Formula	System	Theory	Remark	Average BEC of Li along a [e]	Average Born effective charge of Li along the b axis [e]	Site-averaged BEC of Li along c [e]	Average BEC of Mg along a [e]	Average Born effective charge of Mg along the b axis [e]	Site-averaged BEC of Mg along c [e]
rock-salt MgO with 1 Nb and 3 Li on Mg sites in a 16-formula-unit supercell	lowest arrangement found, stress-free, space group Fmm2, pseudocubic axes a ≤ b ≤ c	PBEsol on r²SCAN+rVV10 geometries	not checked against measurements	1.06	1.17	1.17	2.00	1.97	1.97